amorphous Si3N4 with 4.3 NH2 and 4.3 NH per nm², C atom (bonded to 3 H and N; C-N 1.45 Å; one of 7 alike) of intact adsorbed Zr(NMe2)4, coverage 0.86 per nm² / PBEsol ΔSCF on r2SCAN+rVV10 geometries (remark: its lab check passed, but had no case like this; one small patch, and a learned potential made the glass; the surface is metastable, as it has a lower form; partly dissociated, with a bond stretched by over 18%; a bond of the surface opens) / C 1s BE (vs. E_vac of the adsorbate-free surface, one-point calibration to experiment) 290.08 eV
tetragonal tantalum phosphide (I41md, No. 109), isolated 1.74 nm thick (112) slab, Ta-terminated upper face, dissimilar lower face, 16 atomic layers, I ∥ [11-1] at 300 K / RPBE on rescaled r2SCAN geometries (remark: not checked against measurements; functionals differ widely on its moments) / width-normalised ballistic conductance for a chemical potential shift of -0.2 eV 3.21 G₀/nm / width-normalised ballistic conductance for a chemical potential shift of -0.1 eV 3.83 G₀/nm / width-normalised ballistic conductance for a chemical potential shift of +0.1 eV 3.55 G₀/nm / width-normalised ballistic conductance for a chemical potential shift of +0.2 eV 4.20 G₀/nm